We ran r²SCAN-L on W substituting for Ta (site 2 of 2) in HfZrTa2Se8 (space group Cm) (1 in 4) (remark: doubtful: it includes the strain energy of another functional's geometry) and found that its energy of substitution is 1.61 eV.
We ran PBEsol+U on the (100) surface of Cs2UO4 (space group I4/mmm) (10.9 Å film) and found that its ionisation energy is 3.55 eV.
We ran r²SCAN+rVV10 on the (100) Rb2CrCl4 surface (space group I4/mmm, tetragonal) (9.9 Å thick) and found that its E_vac − EF is 3.28 eV.
When the (11-20) surface of HgGa4Sb4Te (space group R3m) (8.7 Å film) is calculated with HSEsol, the theoretical direct band gap is 1.462 eV.
We ran MACE-MPA-0 (machine-learned potential) on LiZrCu4 (space group F-43m, cubic) and found that its atomic volume is 14.2 Å³/atom.
We ran r²SCAN+rVV10 on Zr2N2O (space group I4/mmm, tetragonal) and found that its theoretical band gap Eg is 2.05 eV.
When Bi substituting for Sn (Bi_Sn) (next to 6 Ag and 6 Sn) in Pd4Ag5Sn3 (space group P3m1, trigonal) (1/12 substitution) is calculated with HSE06 (remark: doubtful: it includes the strain energy of another functional's geometry), the energy of substitution is 0.13 eV.
When a slab cut parallel to the (100) plane of YCu2Si2 (thickness of about 8 Å, with substitution of the outermost Cu by Au) is calculated with OFR2, the electronic DOS in a window of about ±0.2 eV centered on the Fermi energy is 0.453 states/eV per atom.